Computed values

compound, space group, case, method, remark, result
uncovered (0001) face of ruthenium, -, "band of the Ru-O stretch of O bonded to C and Ru (one mode per cell) at the reacting site after the step CoCp(CO)2 → Co(C5H5)(CO)* + CO*, 1.0 nm² cell", GGA-PBEsol, such values missed their lab check in r2SCAN+rVV10; the product may have lower forms, harmonic normal-mode frequency 338 cm⁻¹
Si dangling bond (backed by two O and one Si) with added SH near the interface of SiO2 on Si(001) (model 2), -, 0.9 Å into the amorphous SiO2 from interface 1, HISS, "one site in one model; the defect moves or rebonds away from this site; the site was built around H, so may be tight; a lower structure may be missing; its depth differs with its charge; not checked against measurements", "passivation reaction energy (negative if exothermic) exchanging atoms with orthorhombic S8 and H2 molecules (Fermi level at mid-gap of Si) -0.92 eV; ΔE_rxn for passivation (H2S in, 1/2 H2 out, E_F at Si midgap, neg. = exothermic) -0.43 eV"
SiCl4 on the Si-terminated (111) surface of NiSi2 precovered with 8.7 Cl/nm², -, 1.15 nm² cell, rev-vdW-DF2, the surface itself rearranges, length of the Cl–Si bond in the adsorbed state 2.04 Å
HfS2, P-3m1, "1T polytype, in shear on (0001) along [-1100], other stresses relaxed", r2SCAN+rVV10, "the indices depend on the axes' setting, which may be turned 180° about c from the usual one", "bond distance r_Hf–S (bond with the largest elongation, shear strain 0%) 2.540 Å; bond distance r_Hf–S (bond with the largest elongation, shear strain 1.4%) 2.540 Å; bond distance r_Hf–S (bond with the largest elongation, shear strain 3.5%) 2.541 Å; bond distance r_Hf–S (bond with the largest elongation, shear strain 7%) 2.541 Å; bond distance r_Hf–S (bond with the largest elongation, shear strain 10.5%) 2.541 Å; bond distance r_Hf–S (bond with the largest elongation, shear strain 12.2%) 2.541 Å"
bare Ta(110), -, "Si atom (in SiH; bonded to H, and to 4 Ta of the surface) of reacted SiH2I2 (split into SiH (on Ta), H (on Ta) and 2 × I (on Ta)), coverage 0.81 per nm²", RPBE ΔSCF on r2SCAN+rVV10 geometries, "its lab check passed, but had no case like this; other products may be lower", "Si 2p3/2 BE (vs. E_F, one-point calibration to experiment) 98.37 eV"
the gas-phase reaction HfCp2Cl2 + Si(OSiH3)3 → HfCp2Cl + SiCl(OSiH3)3, -, "second reactant: a molecular model of an E′ centre, which is a threefold Si with an unpaired electron; surface modeled: silica", r2SCAN-D4//ωB97X-D3(BJ), not checked against measurements; strong spin-orbit coupling is left out, doublet TS enthalpy relative to isolated reactants (T = 298 K) -0.7 kJ mol⁻¹
gas-phase reaction In(OAc)3 → In(OAc)2 + OAc, -, -, a collision-limit estimate on ωB97M(2)//PBE0-D3(BJ), not checked against measurements, "maximum possible log10 k∞ at 200 °C, k∞ in s⁻¹ -24.9; maximum possible log10 k∞ at 300 °C, k∞ in s⁻¹ -17.0; maximum possible log10 k∞ at 400 °C, k∞ in s⁻¹ -11.4"
α-cristobalite SiO2(101) with 4.9 single silanols per nm², -, "loss peak (mostly the O-H stretch of weakly hydrogen-bonded OH bonded to Si; the lower in wavenumber of 2 such) in the infrared difference spectrum (after less before, reacting groups only, field normal to the surface, 20 cm-1 line width) of the step O-H* + Hf(MeCp)2Me(OMe) → O-Hf(MeCp)2Me* + MeOH, 1.6 nm² cell", r2SCAN+rVV10, not checked against measurements; the product may have lower forms, "IR int. loss (normalized per cell, height-matched single line) 17 km/mol"
reaction HfCp(NH)Cl3* → HfCp(NH)Cl2* + Cl* on Hf/N-terminated HfN(100), -, -, RPBE//rev-vdW-DF2, this method puts whole depositions too far uphill, ΔE_r (each adsorbed species calculated separately) 0.22 eV
niobium adatom on a free-standing trigonal-prismatic (2H) WS2 monolayer, -, -, rev-vdW-DF2, the same atoms are lower as another defect; not checked against measurements, binding energy of the free neutral atom to the sheet (positive if bound) 2.44 eV
"HfO2 + 6.25 at.% Sc (cation basis), orthorhombic Pbca, antipolar, with 1.56% of O sites empty to balance the dopant charge", -, "clamped to the polar phase's (111) plane at 0% biaxial strain, in its own lowest orientation, one quasi-random Hf30Sc2O63 cell", r²SCAN, not checked against measurements, shortest lattice parameter of the pseudocubic cell 5.017 Å; intermediate edge length of the pseudocubic cell 5.070 Å; longest cell edge in the pseudocubic setting 5.239 Å
reaction Rh(C2H4)2(Cp)* → Rh(cyclo[CCHCHCHCH])(C2H4)2* + H* on Rh(211) precovered with 7.9 O per nm², -, 1.78 nm² cell, rev-vdW-DF2, "this method missed its lab check on clean surfaces' barriers; the barrier may be too high, as the path starts above the reactants' lowest state", transition-state energy relative to the gas-phase reactant -0.02 eV